DFT results

formula & space group & theory & result \\
\hline
LaZn4 & Cmcm & r2SCAN & plasma energy (a) 3.6 eV; plasma energy (b) 3.6 eV; plasma energy (c) 4.3 eV \\
LaPdP & P63/mmc & r2SCAN & plasma energy 1.7 eV; root mean square Fermi speed 0.40 ×10⁶ m/s; states of both spins at Fermi level 0.15 per eV per atom; electron phonon coupling lambda 0.16; transport electron phonon coupling 0.17; phonon energy below which half of the transport coupling lies 18 meV \\